Relaxed structures from a DFT study of P on In's site next to interstitial H in InP (F-43m)

They can include metastable forms, forms that only their symmetry keeps from distorting, and reference structures, such as a clean host or a free molecule. Many lattices were held, and may come from another functional. Learned potentials proposed many of the starting structures, and made any amorphous part.

A supercell with the defect (1 H, 107 In and 109 P atoms, charge +1), relaxed in r2SCAN:
217
Lattice="0 0 17.7201 0 17.7203 0 -17.7203 0 0" pbc="T T T"
In -11.809 0.007 0.006
In -2.894 2.866 0.024
In -17.715 5.914 0.005
In -11.765 5.955 -0.001
In -14.854 14.826 0.023
P -1.366 16.354 1.211
P -10.337 1.48 1.48
P -4.451 1.463 1.462
P -7.381 4.427 1.471
P -1.486 4.432 1.464
P -13.228 4.492 1.475
P -16.24 7.383 1.48
P -10.302 7.419 1.485
P -4.434 7.381 1.47
P -13.294 10.34 1.472
P -1.482 10.327 1.475
P -7.364 10.357 1.476
P -16.258 13.271 1.462
P -10.34 13.287 1.47
P -4.407 13.314 1.466
P -13.289 16.234 1.465
P -7.394 16.238 1.475
P -15.876 1.845 1.844
H -15.053 2.669 2.667
In -2.895 0.024 2.865
In -2.946 11.82 2.943
In -17.697 14.825 2.866
In -5.9 14.775 2.943
In -11.804 2.962 2.962
In -5.913 2.956 2.956
In -0.065 3.049 3.047
In -14.758 5.917 2.961
In -8.847 5.913 2.957
In -2.965 5.912 2.951
In -11.808 8.874 2.957
In -5.901 8.864 2.951
In -0.002 8.857 2.956
In -14.764 11.808 2.956
In -8.857 11.82 2.951
In -11.808 14.755 2.952
In -14.672 17.656 3.047
In -8.864 17.719 2.955
P -7.381 1.472 4.426
P -1.486 1.464 4.429
P -10.324 4.438 4.437
P -4.429 4.427 4.427
P -13.283 7.396 4.437
P -7.372 7.389 4.433
P -1.479 7.38 4.429
P -16.249 10.34 4.426
P -10.331 10.349 4.433
P -4.423 10.348 4.422
P -13.293 13.29 4.427
P -7.372 13.298 4.422
P -1.462 13.35 4.364
P -16.255 16.234 4.431
P -10.339 16.24 4.429
P -4.37 16.259 4.363
P -13.228 1.474 4.492
P -16.245 4.492 4.492
In -17.714 0.006 5.911
In -14.758 2.962 5.916
In -8.847 2.957 5.912
In -2.965 2.951 5.911
In -11.806 5.914 5.914
In -5.899 5.91 5.909
In -14.763 8.874 5.912
In -8.856 8.865 5.905
In -2.955 8.863 5.899
In -11.81 11.821 5.91
In -5.907 11.813 5.903
In -0.006 11.843 5.873
In -14.769 14.756 5.912
In -8.856 14.765 5.9
In -2.945 14.775 5.887
In -5.878 17.714 5.872
In -0.001 5.955 5.955
In -11.765 17.718 5.955
P -16.24 1.48 7.383
P -10.302 1.485 7.418
P -4.433 1.47 7.379
P -13.283 4.438 7.396
P -7.372 4.434 7.389
P -1.48 4.429 7.38
P -16.235 7.418 7.418
P -10.33 7.39 7.39
P -4.421 7.385 7.384
P -13.287 10.348 7.389
P -7.381 10.34 7.383
P -1.469 10.349 7.363
P -16.25 13.287 7.38
P -10.336 13.3 7.384
P -4.422 13.298 7.365
P -13.291 16.24 7.381
P -1.475 16.245 7.376
P -7.371 16.251 7.363
In -2.956 11.809 8.844
In -5.912 14.764 8.844
In -14.765 -0.002 8.856
In -11.808 2.957 8.873
In -5.901 2.951 8.863
In -0.002 2.955 8.856
In -14.763 5.912 8.873
In -8.856 5.906 8.864
In -2.956 5.899 8.862
In -11.814 8.864 8.864
In -5.906 8.856 8.856
In -0.005 8.884 8.884
In -14.769 11.82 8.863
In -8.864 11.815 8.856
In -11.821 14.765 8.864
In -0.006 14.763 8.852
In -8.837 17.714 8.883
In -2.957 17.715 8.852
P -13.294 1.472 10.339
P -1.482 1.475 10.326
P -16.249 4.426 10.339
P -10.331 4.434 10.348
P -4.423 4.422 10.347
P -13.287 7.389 10.348
P -7.381 7.383 10.34
P -1.469 7.363 10.348
P -10.337 10.34 10.34
P -4.427 10.33 10.33
P -13.298 13.298 10.348
P -7.39 13.294 10.33
P -1.478 13.28 10.323
P -16.245 16.238 10.326
P -4.441 16.243 10.323
P -10.357 16.251 10.349
P -7.365 1.476 10.355
P -16.244 10.356 10.356
In -2.946 2.944 11.819
In -14.764 2.956 11.807
In -8.857 2.951 11.819
In -11.81 5.91 11.821
In -5.907 5.903 11.813
In -0.006 5.873 11.843
In -2.956 8.844 11.808
In -14.769 8.864 11.819
In -8.864 8.857 11.814
In -11.817 11.814 11.813
In -5.922 11.799 11.798
In -0.008 11.828 11.827
In -2.982 14.739 11.775
In -14.777 14.775 11.82
In -8.876 14.764 11.808
In -11.848 17.714 11.843
In -5.893 17.713 11.827
In -0.014 17.707 11.788
P -1.5 16.22 13.243
P -16.259 1.462 13.27
P -10.341 1.47 13.286
P -4.407 1.467 13.313
P -13.293 4.427 13.29
P -7.373 4.422 13.297
P -1.462 4.364 13.35
P -16.25 7.38 13.286
P -10.336 7.385 13.3
P -4.423 7.365 13.297
P -13.298 10.348 13.297
P -7.39 10.331 13.293
P -1.478 10.323 13.278
P -16.254 13.314 13.313
P -10.355 13.298 13.298
P -4.446 13.275 13.275
P -7.398 16.243 13.279
P -13.357 16.259 13.35
In -2.983 11.775 14.737
In -5.945 14.739 14.738
In -14.855 0.025 14.825
In -17.697 2.866 14.826
In -5.901 2.944 14.773
In -11.809 2.951 14.755
In -14.769 5.912 14.755
In -8.857 5.899 14.764
In -2.945 5.887 14.775
In -5.912 8.844 14.763
In -11.821 8.863 14.765
In -0.006 8.853 14.762
In -14.777 11.82 14.773
In -8.876 11.809 14.764
In -11.833 14.775 14.775
In -0.074 14.755 14.755
In -2.964 17.648 14.756
In -8.868 17.715 14.762
P -13.291 1.465 16.234
P -7.394 1.475 16.237
P -16.257 4.432 16.234
P -10.34 4.429 16.24
P -13.291 7.38 16.24
P -1.476 7.377 16.244
P -16.245 10.327 16.238
P -4.442 10.323 16.242
P -1.501 13.243 16.219
P -7.398 13.28 16.242
P -10.344 16.245 16.245
P -4.477 16.22 16.219
P -4.37 4.364 16.258
P -7.372 7.363 16.25
P -10.357 10.349 16.251
P -13.357 13.35 16.258
P -1.364 1.21 16.357
P -16.509 16.355 16.354
In -2.965 14.755 17.645
In -14.673 3.049 17.655
In -8.864 2.955 17.718
In -5.877 5.873 17.714
In -14.765 8.856 17.718
In -8.836 8.884 17.715
In -2.958 8.853 17.714
In -11.847 11.843 17.714
In -5.893 11.828 17.712
In -0.014 11.789 17.706
In -8.868 14.763 17.714
In -5.932 17.707 17.706
P -0.032 17.684 17.688
